Relaxed structures from a DFT study of Mo(HCl)(NH2)Cl4 adsorbed on Mo/N-terminated β-Mo2N(001)

They can include metastable forms and reference structures, such as a clean host or a free molecule. Learned potentials proposed many of the starting structures, and made any amorphous part.

A slab (Cl5H3Mo73N37, net moment 2.9 μB), relaxed in rev-vdW-DF2 with the first 72 atoms held:
118
Lattice="12.0037 0 0 -3.0009 9.0027 0 0 0 30" pbc="T T F"
Mo 1.511 1.5 6
Mo 7.512 1.5 6
Mo -1.49 4.501 6
Mo 4.511 4.501 6
Mo 1.51 7.502 6
Mo 7.512 7.502 6
N 0.01 0 6.094
N 6.012 0 6.094
N 3.011 3.001 6.094
N 9.013 3.001 6.094
N 0.01 6.002 6.094
N 6.012 6.002 6.094
Mo 4.511 1.5 6.189
Mo 10.513 1.5 6.189
Mo 1.511 4.501 6.189
Mo 7.512 4.501 6.189
Mo -1.49 7.502 6.189
Mo 4.511 7.502 6.189
Mo 3.011 0 7.997
Mo 9.013 0 7.997
Mo 0.01 3.001 7.997
Mo 6.012 3.001 7.997
Mo 3.011 6.002 7.997
Mo 9.013 6.002 7.997
N 1.511 1.5 8.091
N 7.512 1.5 8.091
N -1.49 4.501 8.091
N 4.511 4.501 8.091
N 1.51 7.502 8.091
N 7.512 7.502 8.091
Mo 0.01 0 8.185
Mo 6.012 0 8.185
Mo 3.011 3.001 8.185
Mo 9.013 3.001 8.185
Mo 0.01 6.002 8.185
Mo 6.012 6.002 8.185
Mo 4.511 1.5 9.993
Mo 10.513 1.5 9.993
Mo 1.511 4.501 9.993
Mo 7.512 4.501 9.993
Mo -1.49 7.502 9.993
Mo 4.511 7.502 9.993
N 3.011 0 10.088
N 9.013 0 10.088
N 0.01 3.001 10.088
N 6.012 3.001 10.088
N 3.011 6.002 10.088
N 9.013 6.002 10.088
Mo 1.511 1.5 10.182
Mo 7.512 1.5 10.182
Mo -1.49 4.501 10.182
Mo 4.511 4.501 10.182
Mo 1.51 7.502 10.182
Mo 7.512 7.502 10.182
Mo 0.01 0 11.99
Mo 6.012 0 11.99
Mo 3.011 3.001 11.99
Mo 9.013 3.001 11.99
Mo 0.01 6.002 11.99
Mo 6.012 6.002 11.99
N 4.511 1.5 12.084
N 10.513 1.5 12.084
N 1.511 4.501 12.084
N 7.512 4.501 12.084
N -1.49 7.502 12.084
N 4.511 7.502 12.084
Mo 3.011 0 12.178
Mo 9.013 0 12.178
Mo 0.01 3.001 12.178
Mo 6.012 3.001 12.178
Mo 3.011 6.002 12.178
Mo 9.013 6.002 12.178
N 3.013 3.006 14.037
N 6.009 5.997 14.037
N 3.009 9.001 14.05
N 0.008 0.002 14.066
Mo 7.525 1.485 14.136
N 9.012 3.005 14.059
Mo 4.515 4.498 14.079
N 0.01 5.999 14.06
Mo 1.5 7.514 14.146
Mo 1.529 1.521 14.159
Mo -1.487 4.498 14.169
Mo 7.495 7.48 14.158
Mo 4.489 1.502 14.279
Mo 10.508 1.501 14.265
Mo 1.512 4.49 14.277
Mo 7.506 4.518 14.275
Mo -1.489 7.511 14.262
Mo 4.525 7.502 14.281
Mo 5.999 0.015 16.035
Mo 9.021 0.025 15.969
Mo -0.019 3 15.971
Mo 6.013 3.002 15.974
Mo 9.013 3.018 16.05
Mo -0.013 6.007 16.049
Mo 3.023 5.985 15.987
Mo 9.042 6.006 15.966
Mo 0.002 8.973 15.973
Mo 0.006 0.004 16.054
Mo 2.934 2.954 16.115
Mo 6.054 6.084 16.115
N 4.523 4.489 16.152
N 1.471 1.469 16.3
N 7.536 1.48 16.277
N 1.499 7.515 16.301
N 7.558 7.527 16.3
N -1.49 4.501 16.354
N 3.082 5.918 18.148
Cl 6.017 3.015 18.424
H 2.129 5.71 18.477
H 3.274 6.872 18.481
Cl 2.7 2.962 18.668
Cl 6.037 6.33 18.666
Mo 4.35 4.664 19.288
Cl 3.22 5.789 21.105
Cl 5.428 3.592 21.535
H 4.515 4.503 21.939
